Computed values

[r2SCAN-D4/SMD//B3LYP-D4] Si–N bond rupture upon H2SO4 attack on the silicon nitride model compound Si(OH)3-N(SiH3)2 in aqueous media, 3 further explicit waters, etchant at 1 mol/L, its parts already together, associative path (remark: this method missed its lab check; the change with temperature is unreliable; ωB97M-V's Si-N barriers are far below those from measured etch rates): log10 of the Eyring rate constant per bond (s⁻¹) at 80 °C and 1 M preassociated etchant = 4.4, log10 of the Eyring rate constant per bond (s⁻¹) at 160 °C and 1 M preassociated etchant = 4.1
[PBEsol ΔSCF on r2SCAN+rVV10 geometries] pristine Ir(111), O atom (bonded to 3 Ir of the surface; accepting an H bond from O) of reacted H2O2 (split into H2O (on Ir) and O (on Ir)), coverage 0.98 per nm² (remark: other products may be lower): O 1s core-level binding energy (CLBE, Fermi-level reference, aligned to one measured peak) = 530.69 eV
[HSE06 on r2SCAN geometries] amorphous InGaZnO4 generated with a cooling rate of 270 K/ps, In atom (bonded to 6 O; 2.66 Å from the defect) at interstitial H (charge -1; as a hydroxyl; nearest metals Ga at 2.4 Å, In at 2.5 Å, Zn at 2.6 Å, In at 2.7 Å and Zn at 2.7 Å) (remark: such values missed their lab check, which had only other elements; a learned potential made the glass; it may ionize in a larger cell; metals trap two of the electrons, and in HSE06 such forms are almost never as stable as charge +1; includes a lasting rearrangement of the glass; the sign means little, as η is near 1): ¹¹⁵In quadrupole coupling C_Q (eQV_zz/h) = -182 MHz
[r2SCAN+rVV10] tetragonal PbTiO3(001) thin film (space group P4mm) with platinum (001) top and bottom electrodes shorted together, 17 cation planes thick, ending in TiO2, fcc Pt strained to fit the film, abrupt single-domain model, with Sn in place of all the outermost cations at its top interface (remark: not checked against measurements; carriers spilled into the film in r2SCAN+rVV10, so barriers and fields reflect a pinned band edge, not the interface): ΔΦBn (mean of top and bottom interfaces, up minus down polarization) = 1.25 eV, bias VTE on the top electrode for degenerate ±P states (linear approximation) = 0.96 V
[r²SCAN] rutile GeO2, W_i (remark: the spin is unsure; a lower state may be missing; the guest may have taken a host atom's site; this charge state isn't settled): m_loc(W), q = +5, PAW-sphere projection = 0.82 μ_B
[rev-vdW-DF2] pristine Cu(111), ordered monolayer of the phosphonic acid C6H7O3P (R-PO(OH)2 → RPO3H* + ½ H2, R = phenyl), 4.55 molecules per nm², 2 per cell (remark: this kind of calculation missed its lab check; such tilts were far too large): average inclination of the tails to the substrate normal = 29.5 deg
[r2SCAN+rVV10//rev-vdW-DF2] loss of one Cl atom from adsorbed SiCl3I to the surface, forming SiCl2I* and Cl*, on Si-terminated NbSi2(10-12) (remark: not checked against measurements): reaction energy with each species adsorbed separately = -1.35 eV
[r2SCAN+rVV10] bare Si(100) p(2×2) surface with tilted dimers, N atom (bonded to 2 C and Ta, and to Si of the surface; N-C 1.49 to 1.50 Å, N-Ta 2.18 Å, N-surface Si 2.00 Å) of intact adsorbed Ta(NMe2)5, coverage 0.85 per nm² (remark: partly dissociated, with a bond stretched by over 18%; at best metastable, as a reacted form is lower): vertical position with respect to the top non-H surface atom prior to adsorption = 1.5 Å
[LDA] Hf0.5Zr0.5O2, tetragonal, S.G. P42/nmc, 6.25% of cation sites occupied by Ge, clamped to the polar phase's (111) plane at +3% biaxial strain, in its own lowest orientation, one quasi-random Hf15Zr15Ge2O64 cell (remark: not checked against measurements; the tetragonal cell is distorted, and is tetragonal only on average): mean optical dielectric constant = 5.24
[optB88-vdW//rev-vdW-DF2] the reaction CCHCHCHCCHCH2CO* → CCHCHCHCCCH2CO* + H* on Rh(211) (remark: not checked against measurements): reaction energy with each species adsorbed separately = -0.02 eV
[HSE06-D3(BJ)//r2SCAN+rVV10 with a ωB97M-V cluster correction] Si0.25Ge0.75(001)-(2×1) with H background coverage around the reaction site, reaction Cl* + H* → HCl(g) (recombinative desorption) at the two atoms of one dimer (Si-Cl and Si-H), 2.51 nm² cell (remark: r2SCAN+rVV10 missed its lab check on barriers; one random arrangement of the alloy): activation energy barrier (Ea) = 2.83 eV, reverse activation barrier measured from the adsorbed final state = -0.03 eV, Ea,overall incl. desorption (largest energy increase from any state to a later one) = 3.09 eV
[B2GP-PLYP-D3(BJ)//ωB97X-D3(BJ)] gaseous ReS, name: rhenium monosulfide (remark: a ground state's spin is unsure): electronic energy of the S = 3/2 state relative to the S = 5/2 state = 0.27 eV
[transition-state theory on r2SCAN+rVV10] amorphous SiO2 with 4.1 OH/nm², reaction O-H* + Ru(EtCp)2 → O-Ru(EtCp)* + EtCpH (Ru(EtCp)2 = bis(ethylcyclopentadienyl)ruthenium) at a full inhibitor layer of pivalic acid (bound by tBuCOOH + OH* → C5H9O2* + H2O; 2.8 per nm²), less one molecule per cell,, 1.45 nm² cell, gas at 10 Pa (remark: not checked against measurements; an unconfirmed saddle; one patch of a glass that a learned potential made; the slab has a lower form; with estimated vibrations): Arrhenius activation energy of the reaction from the adsorbed state at 250 °C = 2.04 eV, log10 of the frequency factor for reaction of the adsorbed molecule in s⁻¹ at 250 °C = 11.1, log10 of the surface reaction rate constant relative to the adsorbed state, k in s⁻¹, T = 250 °C = -8.6, log10 of the reverse rate constant in s⁻¹ at 250 °C = 7.3, log10 of the probability of reaction per gas-surface collision at 250 °C = -20.2
[r²SCAN] cubic RuSi (Pm-3m), unsupported nanowire of diameter 0.47 nm with its axis along [100], made, 4 atoms per repeat, as Ru2Si2, 300 K, current along the wire (remark: not checked against measurements): G_ball = 2.37 G₀, Sharvin conductance per unit area = 1.08 ×10¹⁵ S/m², ballistic conductance per unit area normalised by its bulk value = 2.49, (σ/τ)/(σ/τ)_bulk at equal constant τ = 1.36
[HSE06 ΔSCF on r2SCAN+rVV10 geometries] amorphous Al2O3 with 7.2 OH groups/nm², surface O atom (bonded to 3 Al; accepting an H bond from O; 2.9 Å below the adsorbate-free surface's top heavy atom) beside intact adsorbed TiI4, coverage 0.90 per nm² (remark: its lab check passed, but had no case like this; one small patch, and a learned potential made the glass; the surface is metastable, as it has a lower form; partly dissociated, with a bond stretched by over 18%; a bond of the surface opens): O 1s BE (vs. E_vac of the adsorbate-free surface, one-point calibration to experiment) = 535.92 eV, oxygen 1s core-electron binding energy shift (ΔCEBE) from the same level in the substrate = -0.07 eV
[r2SCAN+rVV10] wz-Zn0.67Mg0.33O with a cation-site Sr concentration of 8.33%, stress-free, one quasi-random Zn28Mg16Sr4O48 cell, uniform polarization reversal through the layered hexagonal structure (remark: not checked against measurements): transition-state energy for polarization switching, relative to the initial polar state = 67.4 meV per formula unit, energy offset of the reversed-polarization state from the starting state, without dopant migration = 1.6 meV per formula unit, Psp (half the switching charge along c) = 77.1 μC/cm²